1. zinc blende aluminium antimonide, H dopant on a Sb site (H_{Sb}), neutral, H relaxed off-center, resembling a vacancy-interstitial pair: DFT-r2SCAN minimum hydrogen–aluminum separation within the combined coordination environment of H and its starting site 1.60 Å, hydrogen–aluminum separation (2nd–3rd closest Al atoms neighbouring H or its initial position) 2.96 Å, distance r(H–Sb) to the 2 nearest Sb atoms adjacent to H or to its site before relaxation 3.50 Å, d(H–Al) for the 4th closest Al atom among the neighbours of H and of its initial site 3.50 Å